DFT results

| formula | system | functional | remark | result |
|---|---|---|---|---|
| near-interface C_O plus H in an a-Al$_{2}$O$_{3}$/a-InGaZnO$_{4}$ stack | 0.1 Å into the a-InGaZnO$_{4}$ from interface 2 | TASK | one site in one model; a metastable level in HSE06; the glass itself may hold the carrier; its depth differs with its charge; the same calculation in HSE06 missed its lab check | Fermi level above the amorphous InGaZnO$_{4}$ VBM at which charge states 0 and -1 have equal formation energy 1.74 eV |
| an O vacancy with added 2 H near the interface of amorphous SiO2 on amorphous InGaZnO4 | 2.2 Å into the amorphous InGaZnO4 from interface 2 | HISS | one site in one model; a metastable level in HSE06; the glass itself may hold the carrier; the passivant doesn't stay bonded at the defect; includes a wider rearrangement of the stack; an unsure charge correction; the same calculation in HSE06 missed its lab check | Fermi level above the amorphous InGaZnO$_{4}$ VBM at which charge states +3 and +2 have equal formation energy 2.61 eV |
| C on O's site with added H near the interface of amorphous HfO2 on amorphous InGaZnO4 | 0.9 Å into the amorphous InGaZnO4 from interface 1 | DFT (r2SCAN) | one site in one model; one charge is only metastable; includes a wider rearrangement of the stack; an unsure charge correction; the same calculation in HSE06 missed its lab check | Fermi level above the amorphous InGaZnO$_{4}$ VBM at which charge states +3 and +2 have equal formation energy 4.18 eV; Fermi level above the amorphous InGaZnO$_{4}$ VBM at which charge states +3 and -1 have equal formation energy 2.69 eV |